{"formula": "Mn₂CoSi", "sg": "No. 216", "case": "lattice parameters set to Mn₂CoZn values", "xc": "SOGGA", "remark": "doubtful", "electronic density of states near the Fermi level (within about 0.2 eV) [states/eV per atom]": 0.799, "mean Fermi velocity ⟨vF⟩ [10⁵ m/s]": 1.304, "degree of spin polarisation around EF [%]": 97.45, "highest spin moment of any atom [μB]": 2.772}
{"formula": "InBi", "sg": "No. 187", "case": "ε = +2% along [0001], all other strain components zero", "xc": "HSE06", "remark": "doubtful: it relaxed to a cell whose proportions differ from the given one's by over 8%", "calculated energy gap [eV]": 0.00}